Computed values

Compound; Space group; System; Theory; Remark; Specific surface energy [J m⁻²]
VPd3Cu2(110) surface; P4/mmm; thickness t = 11.6 Å; PBEsol; -; 2.02
PbAl2TiO6(001) surface; C2/c; thickness t = 11.1 Å; HSEsol+SOC; doubtful: it includes the strain energy of another functional's geometry; 1.03
PtAgO2; P2/m; (001) surface, 19.5 Å film; r2SCAN; -; 0.69
Hf3Cu(110) surface; P4/mmm; thickness t = 4.4 Å; PBEsol; -; 1.83
Nb3In(110) surface; P4/mmm; thickness t = 9.6 Å; r2SCAN+SOC; -; 1.90
Pt7Ag5; C2/m; (001) surface, 20.6 Å film; MACE-MPA-0 (machine-learned potential); -; 1.17
orthorhombic LaYO3; Pnma; (100) surface, 12.1 Å film; MACE-MPA-0 (machine-learned potential); -; 0.92
Cu2SiS2Se(010) surface; Imm2; thickness t = 22.0 Å; r2SCAN; -; 0.37
CoPtCu2(110) surface; P4mm; thickness t = 3.8 Å; PBEsol; -; 2.20
Nb2Ru(10-10) surface; P-3m1; thickness t = 7.8 Å; r2SCAN+SOC; doubtful: it includes the strain energy of another functional's geometry; 2.74
Ni5Ge; Cmme; (110) surface, 4.0 Å film; BEEF-vdW; doubtful: it includes the strain energy of another functional's geometry; 1.61
TiV2Ru(110) surface; F-43m; thickness t = 6.4 Å; LDA; doubtful: it includes the strain energy of another functional's geometry; 3.04